First-principles data

We ran r²SCAN on HSE06 geometries on a substitutional cobalt dopant (CoSi) in c-Si (q = -1, S = 1, approx. Cs point group) and found that its summed spin population Σρ(Co) is 1.58 electrons and its summed spin population Σρ(Si) is 0.42 electrons.